Calculated properties

r2SCAN+rVV10 on rescaled r2SCAN geometries predicts that one Br atom captured by the Ru monovacancy in tetragonal Ru$_{2}$Al$_{3}$ [No. 139] (Br next to 4 Ru and 5 Al, one Al atom moved from its own site to a site of Ru) (remark: not checked against measurements; the small cell strains the interstitial, raising its energy) has an interstitial Br–vacancy binding energy without zero-point correction (positive = attractive) of 4.65 eV and a zero-point-corrected vacancy binding energy E$_{bind}$ of interstitial Br (ZPE from r2SCAN, positive when binding is favorable) of 4.66 eV.
r²SCAN predicts that one Br atom captured by the Ni monovacancy in cubic Ni$_{3}$Si [No. 221] (Br next to 11 Ni and 1 Si, one Si atom moved from its own site to a site of Ni) (remark: not checked against measurements; the small cell strains the interstitial, raising its energy) has an interstitial Br–vacancy binding energy without zero-point correction (positive = attractive) of 4.55 eV and an E$_{b}$ of interstitial Br to the vacancy (with ZPE, E$_{b}$ > 0 for attraction) of 4.55 eV.
r2SCAN+rVV10 on rescaled r2SCAN geometries predicts that one Br atom captured by the Si monovacancy in orthorhombic NiSi [No. 62] (Br next to 6 Ni and 2 Si) (remark: not checked against measurements; the small cell strains the interstitial, raising its energy) has an interstitial Br–vacancy binding energy without zero-point correction (positive = attractive) of 4.13 eV and a zero-point-corrected vacancy binding energy E$_{bind}$ of interstitial Br (ZPE from r2SCAN, positive when binding is favorable) of 4.13 eV.
RPBE on rescaled r2SCAN geometries predicts that Br trapped at a vacancy of Zr in ZrN [Fm-3m] (Br next to 6 N and 4 Zr) (remark: not checked against measurements; the small cell strains the interstitial, raising its energy) has an interstitial Br–vacancy binding energy without zero-point correction (positive = attractive) of 4.18 eV and a zero-point-corrected vacancy binding energy E$_{bind}$ of interstitial Br (ZPE from r2SCAN, positive when binding is favorable) of 4.19 eV.